{"formula": "Ta14NbIr", "sg": "Cmmm, orthorhombic", "xc": "r2SCAN meta-GGA", "plasma frequency [eV]": 5.36, "rms Fermi velocity [×10⁵ m/s]": 4.48, "resistivity times mean free path [×10⁻¹⁶ Ω m²]": 8.30, "lowest plasma frequency [eV]": 4.17, "highest plasma frequency [eV]": 6.72, "resistivity times mean free path along best axis [×10⁻¹⁶ Ω m²]": 5.41}
{"formula": "Sr2TaNb4O9", "sg": "P4/mmm, tetragonal", "xc": "r2SCAN meta-GGA", "plasma frequency [eV]": 3.03, "rms Fermi velocity [×10⁵ m/s]": 5.76, "resistivity times mean free path [×10⁻¹⁶ Ω m²]": 31.4, "lowest plasma frequency [eV]": 0.91, "highest plasma frequency [eV]": 3.66, "resistivity times mean free path along best axis [×10⁻¹⁶ Ω m²]": 21.7}
{"formula": "YV4Fe8", "sg": "I4/mmm", "xc": "r2SCAN meta-GGA", "plasma frequency [eV]": 2.47, "rms Fermi velocity [×10⁵ m/s]": 2.48, "resistivity times mean free path [×10⁻¹⁶ Ω m²]": 22.0, "lowest plasma frequency [eV]": 2.27, "highest plasma frequency [eV]": 2.82, "resistivity times mean free path along best axis [×10⁻¹⁶ Ω m²]": 18.0}
{"formula": "Ba2InSe4", "sg": "P21/m, monoclinic", "xc": "r²SCAN+rVV10", "plasma frequency [eV]": 2.97, "rms Fermi velocity [×10⁵ m/s]": 12.1, "resistivity times mean free path [×10⁻¹⁶ Ω m²]": 67.2, "lowest plasma frequency [eV]": 0.11, "highest plasma frequency [eV]": 5.14, "resistivity times mean free path along best axis [×10⁻¹⁶ Ω m²]": 22.4}
{"formula": "DyZnIn", "sg": "P63/mmc, hexagonal", "xc": "r2SCAN meta-GGA", "plasma frequency [eV]": 3.79, "rms Fermi velocity [×10⁵ m/s]": 4.47, "resistivity times mean free path [×10⁻¹⁶ Ω m²]": 18.5, "lowest plasma frequency [eV]": 2.73, "highest plasma frequency [eV]": 4.22, "resistivity times mean free path along best axis [×10⁻¹⁶ Ω m²]": 16.1}
{"formula": "Hf4MnZn3", "sg": "P4/mmm, tetragonal", "xc": "r2SCAN meta-GGA", "plasma frequency [eV]": 2.65, "rms Fermi velocity [×10⁵ m/s]": 3.61, "resistivity times mean free path [×10⁻¹⁶ Ω m²]": 26.9, "lowest plasma frequency [eV]": 1.22, "highest plasma frequency [eV]": 3.13, "resistivity times mean free path along best axis [×10⁻¹⁶ Ω m²]": 19.5}
{"formula": "NiRuAl2", "sg": "P4/mmm, tetragonal", "xc": "r2SCAN meta-GGA", "plasma frequency [eV]": 5.00, "rms Fermi velocity [×10⁵ m/s]": 6.03, "resistivity times mean free path [×10⁻¹⁶ Ω m²]": 12.8, "lowest plasma frequency [eV]": 4.55, "highest plasma frequency [eV]": 5.21, "resistivity times mean free path along best axis [×10⁻¹⁶ Ω m²]": 11.1}
{"formula": "La8Bi5As", "sg": "I-4, tetragonal", "xc": "r²SCAN+rVV10", "plasma frequency [eV]": 1.44, "rms Fermi velocity [×10⁵ m/s]": 1.67, "resistivity times mean free path [×10⁻¹⁶ Ω m²]": 44.3, "lowest plasma frequency [eV]": 1.25, "highest plasma frequency [eV]": 1.53, "resistivity times mean free path along best axis [×10⁻¹⁶ Ω m²]": 39.4}
{"formula": "Mn3B", "sg": "Cmcm", "xc": "r2SCAN meta-GGA", "plasma frequency [eV]": 1.89, "rms Fermi velocity [×10⁵ m/s]": 2.53, "resistivity times mean free path [×10⁻¹⁶ Ω m²]": 36.2, "lowest plasma frequency [eV]": 1.62, "highest plasma frequency [eV]": 2.15, "resistivity times mean free path along best axis [×10⁻¹⁶ Ω m²]": 28.7}
{"formula": "Fe4Ni7Ir", "sg": "P-1, triclinic", "xc": "r2SCAN meta-GGA", "plasma frequency [eV]": 4.20, "rms Fermi velocity [×10⁵ m/s]": 3.14, "resistivity times mean free path [×10⁻¹⁶ Ω m²]": 12.5, "lowest plasma frequency [eV]": 3.81, "highest plasma frequency [eV]": 4.49, "resistivity times mean free path along best axis [×10⁻¹⁶ Ω m²]": 11.3}
{"formula": "La6CoRh2Ir", "sg": "R3, rhombohedral", "xc": "r2SCAN meta-GGA", "plasma frequency [eV]": 2.46, "rms Fermi velocity [×10⁵ m/s]": 3.75, "resistivity times mean free path [×10⁻¹⁶ Ω m²]": 32.4, "lowest plasma frequency [eV]": 2.34, "highest plasma frequency [eV]": 2.70, "resistivity times mean free path along best axis [×10⁻¹⁶ Ω m²]": 27.0}
{"formula": "PtZnGa", "sg": "P42/mmc, tetragonal", "xc": "r2SCAN meta-GGA", "plasma frequency [eV]": 7.11, "rms Fermi velocity [×10⁵ m/s]": 9.59, "resistivity times mean free path [×10⁻¹⁶ Ω m²]": 9.80, "lowest plasma frequency [eV]": 7.01, "highest plasma frequency [eV]": 7.16, "resistivity times mean free path along best axis [×10⁻¹⁶ Ω m²]": 9.46}
{"formula": "Zn7Al6", "sg": "R-3m", "xc": "r2SCAN meta-GGA", "plasma frequency [eV]": 8.38, "rms Fermi velocity [×10⁵ m/s]": 11.7, "resistivity times mean free path [×10⁻¹⁶ Ω m²]": 8.70, "lowest plasma frequency [eV]": 8.35, "highest plasma frequency [eV]": 8.44, "resistivity times mean free path along best axis [×10⁻¹⁶ Ω m²]": 8.67}
{"formula": "SrLaPd4", "sg": "F-43m, cubic", "xc": "r2SCAN meta-GGA", "plasma frequency [eV]": 3.64, "rms Fermi velocity [×10⁵ m/s]": 3.84, "resistivity times mean free path [×10⁻¹⁶ Ω m²]": 15.4}
{"formula": "Sr2CuZnGa2", "sg": "Ibam, orthorhombic", "xc": "r2SCAN meta-GGA", "plasma frequency [eV]": 3.72, "rms Fermi velocity [×10⁵ m/s]": 5.05, "resistivity times mean free path [×10⁻¹⁶ Ω m²]": 18.9, "lowest plasma frequency [eV]": 1.51, "highest plasma frequency [eV]": 4.55, "resistivity times mean free path along best axis [×10⁻¹⁶ Ω m²]": 12.8}
{"formula": "Ho2Fe17C3", "sg": "R-3m, rhombohedral", "xc": "r2SCAN meta-GGA", "plasma frequency [eV]": 2.16, "rms Fermi velocity [×10⁵ m/s]": 2.02, "resistivity times mean free path [×10⁻¹⁶ Ω m²]": 24.3, "lowest plasma frequency [eV]": 2.06, "highest plasma frequency [eV]": 2.34, "resistivity times mean free path along best axis [×10⁻¹⁶ Ω m²]": 22.2}